Computed values

Task: estimate the r2SCAN+U result for copper(I) dichromate (Fdd2, orthorhombic).
Answer: NN Cr–O separation 1.65 angstrom and NN Cu–O separation 1.91 angstrom

Task: estimate the r2SCAN result for SnPtRhNi (F-43m, cubic).
Answer: Ni-projected spin moment magnitude from a calculation with spin-orbit coupling 0.56 μB and net μ_spin (SOC) 0.37 μB per formula unit

Task: estimate the r2SCAN+U result for MoCuF6 (I4/mmm, tetragonal).
Answer: occupation n_3d per Cu atom 9.1, occupied Cu 3d band center relative to the valence band maximum -2.36 eV, occupation n_4d per Mo atom 3.4, occupied Mo 4d band center relative to the valence band maximum -3.78 eV, occupation n_2p per F atom 5.6 and occupied F 2p band center relative to the valence band maximum -4.38 eV

Q: What does r2SCAN give for AlPtSr2O6 (P-1, triclinic)?
A: The imaginary dielectric function ε2 (interband only) at 0.5 eV is 1.0, the imaginary dielectric function ε2 (interband only) at 0.75 eV is 0.40, the imaginary dielectric function ε2 (interband only) at 1 eV is 0.19, the imaginary dielectric function ε2 (interband only) at 1.25 eV is 0.17, the imaginary dielectric function ε2 (interband only) at 1.5 eV is 0.11 and the imaginary dielectric function ε2 (interband only) at 2 eV is 0.52.

Q: What does r2SCAN+U+rVV10 give for Mn2TlCs3I8 (P-3m1, trigonal)?
A: The occupation n_5p per Cs atom is 6.0, the occupied Cs 5p band center relative to the valence band maximum is -7.76 eV, the occupation n_6s per Tl atom is 1.9, the occupied Tl 6s band center relative to the valence band maximum is -3.84 eV, the occupation n_6p per Tl atom is 1.1 and the occupation n_3d per Mn atom is 5.3.

Q: What does r2SCAN shifted to the HSE06 gap give for RhPb2F8 (P-1, triclinic)?
A: The calculated absorption edge offset above Eg is 0.13 eV, the threshold energy for direct absorption of 10 per micrometer is 4.36 eV, the direct optical absorption coefficient α at λ = 589 nm is 2.4 per μm and the photovoltaic efficiency limit of a 0.5 μm film from direct optical transitions is 15.8 %.

Task: estimate the r2SCAN+U shifted to the HSE06 gap result for potassium tetrafluoroferrate(III) (Cmcm, orthorhombic).
Answer: n∞ 1.48, optical dielectric constant 2.20, refractive index at a wavelength of 589 nm 1.50, optical anisotropy Δn in the long-wavelength limit 0.030, Δn at 589 nm 0.032 and Abbe number 40

Measurements on As2Se3 (phase not stated) find an optical gap of 1.78 eV (single crystal, 298 K, photon energy where absorption coefficient is 100 cm-1).
Task: estimate the GW (G₀W₀@r2SCAN) result for arsenic triselenide (P-3m1, trigonal).
Answer: calculated band gap 0.81 eV

Task: estimate the r2SCAN result for MoLa2N3 (Immm, orthorhombic).
Answer: real dielectric function ε1(633 nm) 3.3 and imaginary relative permittivity (2nk) at 633 nm 11

Q: What does GW (G₀W₀@r2SCAN) give for strontianite (SrCO3) (Pnma)?
A: The calculated Eg (direct) is 8.24 eV, the quasiparticle weight at the valence band maximum is 0.81, the spectral weight of the quasiparticle peak at the CBM is 0.85, the calculated Eg (with SOC) is 8.22 eV and the calculated minimum vertical band gap in the presence of SOC is 8.24 eV.

Q: What does r2SCAN give for Ir2Y (P63/mmc, hexagonal)?
A: The bulk resistivity times mean free path along the axis where the product is largest is 72.5 ×10⁻¹⁶ Ω m².

Q: What does r2SCAN give for ZnCuPtMg (F-43m, cubic)?
A: The DOS at EF with SOC is 0.30 per eV per atom and the binding energy per atom relative to free atoms (SOC included) is 3.49 eV per atom.

Q: What does r2SCAN give for Al3RhY2LaSi2 (Amm2, orthorhombic)?
A: The elastic shear modulus is 65.0 GPa, the elastic modulus (E) is 159 GPa, the transverse contraction ratio is 0.22, the ρ_calc is 5.07 g/cm3, the K is 94.4 GPa and the universal elastic anisotropy index is 0.54.

Q: What does r2SCAN+U give for TlMnC2O6 (P-1, triclinic)?
A: The magnetic moment per atom is 0.00 μB per atom.

Task: estimate the r2SCAN+rVV10 result for Rb4ZrS4 (P42/nmc).
Answer: electron band mass 0.84 mₑ

Q: What does r2SCAN+rVV10 give for ThRb2Br2Cl4 (I4/mmm, tetragonal)?
A: The EFG Vzz (Rb) is 0.60 ×10²¹ V/m², the Rb-site field-gradient asymmetry parameter is 0.00, the abs(CQ) for Rb is 1.93 MHz, the highest-frequency Rb NQR line is 0.966 MHz, the EFG Vzz (Th) is 13.9 ×10²¹ V/m² and the Th-site field-gradient asymmetry parameter is 0.00.

Q: What does r2SCAN + spin-orbit coupling give for thorite (thorium silicate)?
A: The magnitude of the valence-band spin splitting is 0.00 meV, the valence-band spin-splitting constant is 0.00 eV Å, the spin splitting of the conduction band is 0.00 meV and the spin-splitting parameter α of the conduction band is 0.00 eV Å.

Task: estimate the r2SCAN shifted to the HSE06 gap result for Na2OsCdH6 (P-3m1).
Answer: threshold energy for direct absorption of 1 per micrometer 3.82 eV, calculated absorption edge offset above Eg 0.65 eV, threshold energy for direct absorption of 10 per micrometer 4.41 eV, direct optical absorption coefficient α at λ = 589 nm 0.00 per μm and photovoltaic efficiency limit of a 0.5 μm film from direct optical transitions 0.3 %

Task: estimate the r2SCAN result for Fe2CaSr4O6S2 (P-4m2, tetragonal).
Answer: electron effective mass mn* (density of states) 14 mₑ, conduction band effective density of states Nc at room temperature 1.3e+21 cm^-3, separation between the lowest conduction band and the next one of the same spin 0.00 eV, effective mass (holes) 1.8 mₑ, hole density-of-states effective mass 4.1 mₑ and effective density of states in the valence band at room temperature 2.1e+20 cm^-3

Task: estimate the r2SCAN result for InAgPdTi (F-43m, cubic).
Answer: atomic volume 17.1 Å³ per atom

Q: What does r2SCAN + spin-orbit coupling give for Ir4Ru3Fe (C2/m, monoclinic)?
A: The MAE density is 1.25 MJ/m³ and the E_MCA is 0.86 meV per magnetic atom.

Task: estimate the r2SCAN result for Hf3InF15 (R-3c, rhombohedral).
Answer: ab-plane effective electron mass 2.7 mₑ and electron effective mass along the c axis 1.5 mₑ

Q: What does r2SCAN give for Ta5Mo4 (P-3m1)?
A: The elastic shear modulus is 66.3 GPa, the elastic modulus (E) is 182 GPa, the transverse contraction ratio is 0.37, the ρ_calc is 14.2 g/cm3, the K is 233 GPa and the universal elastic anisotropy index is 1.1.

Task: estimate the r2SCAN result for Sn2Rh2Sr (P4/nmm, tetragonal).
Answer: elastic shear modulus 30.6 GPa, elastic modulus (E) 83.2 GPa, transverse contraction ratio 0.36, ρ_calc 7.95 g/cm3, K 99.7 GPa and universal elastic anisotropy index 0.18